Calculated properties

Within SevenNet-0 (machine-learned potential), Pb3S2Se(10-10) surface [P-3m1, trigonal] (3.7 Å thick film) is found to have a surface formation energy of 0.37 J/m^2.